Calculated properties

crystal  system  theory  remark  result
migration of S atoms through the bulk iridium lattice  -  r2SCAN+rVV10  the same calculation in r2SCAN missed its lab check  energy of substitutional S above the most favourable S configuration there 0.00 eV; energy difference between the substitutional S–vacancy pair on Ir sites and the most stable state of S there 0.90 eV
S diffusion along the (11-24)[1-100] symmetric tilt grain boundary in hcp Ru  -  r2SCAN  this method missed its lab check  energy of substitutional S above the most favourable S configuration there 0.05 eV; energy difference between the substitutional S–vacancy pair on Ru sites and the most stable state of S there 1.15 eV; energy of the S interstitial/interstitialcy relative to the lowest-energy S configuration there 0.00 eV
S diffusion along the Σ19 (331)[1-10] symmetric tilt grain boundary in fcc Cu  -  RPBE  the same calculation in r2SCAN missed its lab check  energy of substitutional S above the most favourable S configuration there 0.04 eV; energy difference between the substitutional S–vacancy pair on Cu sites and the most stable state of S there 0.36 eV; energy of the S interstitial/interstitialcy relative to the lowest-energy S configuration there 0.00 eV
S diffusion along the coincidence interface of Ir(111) with N-terminated wurtzite AlN(000-1)  matched at 4:3 surface cells, rotated by 30°, AlN strained by 1% and 1%  PBEsol  the same calculation in r2SCAN missed its lab check; an idealized interface  energy of substitutional S above the most favourable S configuration there 0.67 eV; energy of the S interstitial/interstitialcy relative to the lowest-energy S configuration there 0.00 eV
S diffusion along the coincidence interface of Rh(111) with bcc Ta(110)  matched at 6:5 surface cells, rotated by 19.5°, Ta strained by -0.4% and -2.4%  PBEsol  the same calculation in r2SCAN missed its lab check; an idealized interface  energy of substitutional S above the most favourable S configuration there 0.00 eV